First-principles data

orthorhombic SrMnO2I in Cmcm | r2SCAN+U shifted to the HSE06 gap | direct-transition absorption onset at α = 1 × 10⁴ cm⁻¹ 4.22 eV | computed absorption threshold measured from the band-gap energy 0.65 eV | direct-transition absorption onset at α = 10 × 10⁴ cm⁻¹ 4.95 eV | α_dir(589 nm) 0.00 per μm | ideal solar cell efficiency η (thickness L = 0.5 μm, direct absorption) 0.4 %
Ac3Ga5SnO14 in P321 | r2SCAN shifted to the HSE06 gap | direct-transition absorption onset at α = 1 × 10⁴ cm⁻¹ 4.98 eV | computed absorption threshold measured from the band-gap energy 0.12 eV | direct-transition absorption onset at α = 10 × 10⁴ cm⁻¹ 5.73 eV | α_dir(589 nm) 0.00 per μm | ideal solar cell efficiency η (thickness L = 0.5 μm, direct absorption) 0.0 %
orthorhombic KCaVO4 in Cmcm | r2SCAN shifted to the HSE06 gap | direct-transition absorption onset at α = 1 × 10⁴ cm⁻¹ 5.30 eV | computed absorption threshold measured from the band-gap energy 0.01 eV | direct-transition absorption onset at α = 10 × 10⁴ cm⁻¹ 5.58 eV | α_dir(589 nm) 0.00 per μm | ideal solar cell efficiency η (thickness L = 0.5 μm, direct absorption) 0.0 %
trigonal Fr2PoO3 in P-3 | r2SCAN+rVV10 shifted to the HSE06 gap | direct-transition absorption onset at α = 1 × 10⁴ cm⁻¹ 4.55 eV | computed absorption threshold measured from the band-gap energy 0.18 eV | direct-transition absorption onset at α = 10 × 10⁴ cm⁻¹ 4.76 eV | α_dir(589 nm) 0.00 per μm | ideal solar cell efficiency η (thickness L = 0.5 μm, direct absorption) 0.0 %